TPSS predicts that Ir3Ge7-type molybdenum antimonide (+1.5% uniaxial strain along [111], other dimensions held) has a density of states N(E) averaged over approximately EF ± 0.4 eV of 0.836 states/eV per atom.

DFT-PBEsol predicts that trigonal PdMnSbBi in P3m1 (+0.75% biaxial strain in the (0001) plane) has a density of states N(E) averaged over approximately EF ± 0.4 eV of 0.631 states/eV per atom, a largest single-site spin moment (m_max) of 3.405 μB, a strain energy Es of 0.651 meV atom⁻¹ and an avg. in-plane stress (+ = tension) of 0.604 GPa.

r2SCAN+D3(BJ) gives orthorhombic TaW₃S₈ in Pmm2 (-2% biaxial strain in the (010) plane) a density of states N(E) averaged over approximately EF ± 0.4 eV of 0.246 states/eV per atom, a strain energy Es of 14.28 meV atom⁻¹ and an avg. in-plane stress (+ = tension) of -6.415 GPa.

optB88-vdW predicts that monoclinic ordered TaW₀.₅Mo₀.₅S₄ in Cm has a density of states N(E) averaged over approximately EF ± 0.4 eV of 0.407 states/eV per atom.

DFT-PBEsol gives Co2Ni3Si10 in R-3m (-1.6% biaxial strain in the (0001) plane) a density of states N(E) averaged over approximately EF ± 0.4 eV of 0.207 states/eV per atom, a strain energy Es of 7.494 meV atom⁻¹ and an avg. in-plane stress (+ = tension) of -6.099 GPa.

GFN1-xTB (tight binding) gives SnSi9C2 in Cm a density of states N(E) averaged over approximately EF ± 0.4 eV of 0.117 states/eV per atom.

DFT-PBEsol predicts that HfNbN2 in Cm (-1% biaxial strain in the (001) plane) has a density of states N(E) averaged over approximately EF ± 0.4 eV of 0.327 states/eV per atom, a strain energy Es of 4.685 meV atom⁻¹ and an avg. in-plane stress (+ = tension) of -6.704 GPa.

DFT (LDA) predicts that InMn2AlSn2 in P4mm (spins alternating (110) planes) has a density of states N(E) averaged over approximately EF ± 0.4 eV of 0.665 states/eV per atom, a largest single-site spin moment (m_max) of 2.840 μB and an energy relative to the FM-initialized state of 59.02 meV per Mn atom.

optB86b-vdW predicts that orthorhombic InB₅P₆ in Amm2 has a density of states N(E) averaged over approximately EF ± 0.4 eV of 0.098 states/eV per atom.

DFT-r2SCAN predicts that tetragonal Fe₆Co₆PtNi in P4mm has a density of states N(E) averaged over approximately EF ± 0.4 eV of 0.544 states/eV per atom, a spin polarization ratio near the Fermi energy of -51.48 % and a largest single-site spin moment (m_max) of 3.119 μB.

DFT-PBEsol gives rhombohedral CaCr₄S₈ in R3̄m (spins alternating (10-10) planes) a density of states N(E) averaged over approximately EF ± 0.4 eV of 0.489 states/eV per atom, a largest single-site spin moment (m_max) of 2.186 μB and a ΔE vs. ferromagnetic start of -54.13 meV per Cr atom.

DFT (LDA) gives rhombohedral Ta₈C₅ in R3̄m a density of states N(E) averaged over approximately EF ± 0.4 eV of 0.432 states/eV per atom.